* H₂O on Cl/Rh(111) at an Cl precoverage of 7.0 atoms/nm², 1.01 nm² of surface per periodic cell: rev-vdW-DF2 net Bader charge on the adsorbate 0.08 e, work function change on adsorption 0.02 eV, highest harmonic wavenumber of the adsorbate 3167 cm-1